DFT results

When Hf3AlB8 (P6/mmm) (spin-orbit: if heavy) is calculated with the Boltzmann equation for a metal (on r²SCAN's electron-phonon coupling, with PBEsol's spin-orbit correction), the resistivity due to electron-phonon scattering at room temperature is 12.46 μΩ cm, the ρph(300 K) along the best-conducting direction (r2SCAN, SOC-corrected where applicable) is 10.98 μΩ cm, the resistivity anisotropy ρ_max/ρ_min (r2SCAN, with any spin-orbit correction) is 1.56, the electron mean free path λ at room temperature (r2SCAN, with any SOC correction) is 21.2 nm, the electron transport relaxation time τtr at room temperature (Drude model, r2SCAN, incl. any SOC correction) is 25.2 fs and the r2SCAN resistivity of a square wire of width 8 nm at room temperature, including any spin-orbit correction is 30.1 μΩ cm.